Simulation summary

[PET-OMat-S (machine-learned potential)] 2H-SiC, B4-type starting model: energy relative to the P3m1 structure = 5.79 meV/atom